First-principles data

HSE06 predicts that ordered GaP0.5Sb0.5 (space group Cm) has a calculated min. direct gap of 1.106 eV.